* C7H8N4S (P21), at 1 GPa: HSE06+D3 effective mass of electrons 5.18 m₀
* M'-YTaO4 (P2/c), +2.4% shear strain between [010] and [001]: HSE06 effective mass of electrons 1.65 m₀
* Al₆GaBN₈ (P3m1): HSE06 effective mass of electrons 0.33 m₀
* AlKSeS (P-1), P-1-type order, 43% pairs of dissimilar atoms: PBEsol effective mass of electrons 0.29 m₀